formula  space group  system  method  remark  result
vanadium(III) nitride  P-6m2, No. 187  Rh dopant on a vanadium site (Rh(V))  RPBE on r²SCAN geometries  not checked against measurements  solution energy of Rh relative to bulk Rh and bulk V 4.32 eV
IrSi  Pnma  Ru on Si's site  RPBE on r²SCAN geometries  not checked against measurements  solution energy of Ru relative to bulk Ru and bulk Si 3.35 eV
In2O3 (amorphous)  -  one He atom, energetically preferred site in one glass model, centered 2.16 Å from the nearest atom of the unperturbed network, closest approach He–O at 2.27 Å  PBE0-D3(BJ) on r²SCAN+rVV10 geometries  not checked against measurements; a learned potential made the glass  binding energy of the dissolved species in the host (free gas as zero, negative if bound) 0.44 eV
dimolybdenum nitride  I41/amd, No. 141  Ge dopant on a N site (GeN)  PBEsol on r²SCAN geometries  not checked against measurements; the host's order may not be its lowest; the perfect host can distort, which makes this less sure  heat of solution of germanium (references: bulk Ge, N2) 4.92 eV
SnO2 (amorphous)  -  one H2O molecule, energetically preferred site in one glass model, centered 1.72 Å from the nearest atom of the unperturbed network, closest approach H–O at 1.38 Å  r²SCAN+rVV10  not checked against measurements; a learned potential made the glass; bonds of the glass change; for the intact gas, which may also react with the glass  binding energy of the dissolved species in the host (free gas as zero, negative if bound) -0.74 eV; solution-energy zero-point correction ΔE_ZPE 0.10 eV
single interstitial Rh atom in a-Ta3N5  -  q = +2, midgap Fermi level, mean over the most stable site in each supercell  r²SCAN  not checked against measurements; a learned potential made the glass  solution energy with bulk rhodium as the reference state -0.24 eV; solution energy relative to a free rhodium atom -5.65 eV
ScAl  Pm-3m  Ar trapped at a vacancy of Sc, Ar next to 8 Al and 6 Sc, including the vacancy's formation, Ar taken from Ar gas, removed Sc referred to the pure element  r²SCAN  not checked against measurements  solution energy without ZPE correction 5.02 eV; dissolution energy including zero-point vibrational energy 5.05 eV
single interstitial Ni atom in a-ZrO2  -  q = +2, midgap Fermi level, mean over the most stable site in each supercell  PBEsol on r²SCAN geometries  not checked against measurements; a learned potential made the glass  solution energy with bulk nickel as the reference state 0.81 eV; solution energy relative to a free nickel atom -4.65 eV
cobalt monoaluminide  Pm-3m, No. 221  one P atom captured by the Co monovacancy, P with 8 Al and 6 Co neighbors, including Co vacancy formation, chemical potentials from gaseous P2 for P and the pure element for Co  r²SCAN  not checked against measurements; run without spin, though r2SCAN would give the crystal moments  solution energy without ZPE correction 1.75 eV; dissolution energy including zero-point vibrational energy 1.78 eV
vanadium aluminium carbide  P63/mmc, No. 194  W dopant on an Al site (W(Al))  RPBE on r²SCAN geometries  not checked against measurements  solution energy of W relative to bulk W and bulk Al 1.32 eV
iridium(IV) oxide  P42/mnm, No. 136  Sn dopant on an O site (SnO)  optB86b-vdW on r²SCAN geometries  not checked against measurements  heat of solution of tin (references: bulk Sn, O2) 6.53 eV
Ta5N6  P63/mcm, No. 193  Zn dopant on a N site (ZnN)  r²SCAN  not checked against measurements; the ideal crystal is unstable in this method  heat of solution of zinc (references: bulk Zn, N2) 3.86 eV
an extra Zn atom in amorphous Zn2SiO4  -  charge 0, mean over cells' lowest sites  r²SCAN+rVV10 on r²SCAN geometries  not checked against measurements; a learned potential made the glass; charge or spin leaves the guest in some cells  solution energy with bulk zinc as the reference state 0.33 eV; solution energy relative to a free zinc atom -1.35 eV
hafnium metal  P63/mmc, No. 194  B interstitial defect (B(i)), B at the most stable site, with 6 Hf neighbors, α-rhombohedral boron reference  r²SCAN  this method missed its lab check on heats of solution  solution energy without ZPE correction -0.66 eV
titanium disilicide  Cmcm, No. 63  In dopant on a Si site (InSi), energetically preferred site among the inequivalent ones  r²SCAN  not checked against measurements  solution energy of In relative to bulk In and bulk Si 1.22 eV
ruthenium monoaluminide  Pm-3m, No. 221  Br interstitial defect (Br(i)), lowest-energy configuration, first shell of Br: 2 Al + 4 Ru, host Al no longer on lattice sites, Br chemical potential from Br2 gas  r²SCAN+rVV10 on rescaled r²SCAN geometries  not checked against measurements; the small cell strains the interstitial, raising its energy  solution energy without ZPE correction 6.83 eV; ΔE_sol (with r2SCAN ZPE correction) 6.87 eV
Ni3Si  Pm-3m  Mo on Ni's site, rich limits set by the pure elements or spontaneous vacancies, ignoring other compounds  PBEsol on r²SCAN geometries  not checked against measurements  dissolution energy of Mo from bulk Mo (Ni-rich) 1.71 eV; dissolution energy of Mo from bulk Mo (Si-rich) 1.01 eV
GeS2 (amorphous)  -  one HCl molecule, energetically preferred site in one glass model, centered 3.56 Å from the nearest atom of the unperturbed network, closest approach H–S at 2.33 Å  r²SCAN on r²SCAN+rVV10 geometries  not checked against measurements; a learned potential made the glass; for the intact gas, which may also react with the glass  binding energy of the dissolved species in the host (free gas as zero, negative if bound) -0.26 eV
Ta4N5  I4/m, No. 87  one H atom captured by the N monovacancy, lowest-energy V_N site, H neighbors: 5 Ta, incl. E_f(V_N), μ_H from H2(g), μ_N from pure N  r²SCAN+rVV10 on rescaled r²SCAN geometries  not checked against measurements  solution energy without ZPE correction 2.71 eV; ΔE_sol (with r2SCAN ZPE correction) 2.73 eV
an extra Ni atom in amorphous MgAl2O4  -  charge +3, Fermi level at mid-gap, mean over cells' lowest sites  HSE06 on r²SCAN geometries  not checked against measurements; a learned potential made the glass; charge or spin leaves the guest in some cells  solution energy relative to a free nickel atom 0.01 eV
an extra Pd atom in amorphous TiSi  -  relaxed from the largest voids, mean over sites  PBEsol on r²SCAN geometries  not checked against measurements; a learned potential made the glass  solution energy with bulk palladium as the reference state -0.72 eV
molybdenum monocarbide  P-6m2, No. 187  Be dopant on a Mo site (BeMo)  PBEsol on r²SCAN geometries  not checked against measurements  solution energy of Be relative to bulk Be and bulk Mo 4.20 eV
Ni2Al3  P-3m1, No. 164  Br interstitial defect (Br(i)), lowest-energy site, Br referenced to HBr with H2 as by-product  r²SCAN+rVV10 on rescaled r²SCAN geometries  not checked against measurements; the lowest interstitial has a host atom off its site, which may take a high barrier to reach  solution energy without ZPE correction 3.70 eV; ΔE_sol (with r2SCAN ZPE correction) 3.70 eV
Mo interstitial in hydrogenated amorphous silicon nitride (a-SiN:H, 20 at.% H)  -  q = +1, midgap Fermi level, mean over the most stable site in each supercell  HSE06 on r²SCAN geometries  not checked against measurements; the glass is a bond-switching model  solution energy relative to a free molybdenum atom -2.94 eV
rhodium aluminide  Pm-3m, No. 221  Mn dopant on a Rh site (MnRh)  optB86b-vdW on r²SCAN geometries  not checked against measurements  solution energy of Mn relative to bulk Mn and bulk Rh 1.46 eV
pentatitanium trisilicide  P63/mcm, No. 193  vanadium dopant on a Si site, rich limits from the elemental reference phases or the onset of spontaneous vacancy formation, neglecting secondary compound phases  r²SCAN  not checked against measurements  dissolution energy of V from bulk V (Ti-rich) 0.90 eV; dissolution energy of V from bulk V (Si-rich) 3.08 eV
tungsten silicide  I4/mmm, No. 139  C interstitial defect (C(i)), lowest-energy site, C referenced to CH4 with H2 as by-product  r²SCAN+rVV10 on rescaled r²SCAN geometries  not checked against measurements  solution energy without ZPE correction 6.01 eV; ΔE_sol (with r2SCAN ZPE correction) 5.47 eV
GeO2 (amorphous)  -  one He atom, energetically preferred site in one glass model, centered 3.09 Å from the nearest atom of the unperturbed network, closest approach He–O at 3.08 Å  r²SCAN on r²SCAN+rVV10 geometries  not checked against measurements; a learned potential made the glass  binding energy of the dissolved species in the host (free gas as zero, negative if bound) 0.00 eV
TiC  Fm-3m  He trapped at a vacancy of C, He next to 6 Ti and 12 C, including the vacancy's formation, He taken from He gas, removed C referred to the pure element  PBEsol on rescaled r²SCAN geometries  not checked against measurements  solution energy without ZPE correction 2.57 eV; ΔE_sol (with r2SCAN ZPE correction) 2.62 eV
tantalum(III) nitride  P-6m2, No. 187  In dopant on a N site (InN), rich limits from the elemental reference phases or the onset of spontaneous vacancy formation, neglecting secondary compound phases  RPBE on r²SCAN geometries  not checked against measurements; may not be converged with the cell's size  dissolution energy of In from bulk In (Ta-rich) 10.73 eV; dissolution energy of In from bulk In (N-rich) 12.62 eV
hafnium(III) nitride  Fm-3m, No. 225  Sb dopant on a N site (SbN), rich limits from the elemental reference phases or the onset of spontaneous vacancy formation, neglecting secondary compound phases  PBEsol on r²SCAN geometries  not checked against measurements  dissolution energy of Sb from bulk Sb (Hf-rich) 6.82 eV; dissolution energy of Sb from bulk Sb (N-rich) 8.71 eV
niobium(IV) carbide  Fm-3m, No. 225  Os dopant on a C site (OsC)  optB86b-vdW on r²SCAN geometries  not checked against measurements  dissolution energy of Os with bulk Os and diamond as reference states 6.08 eV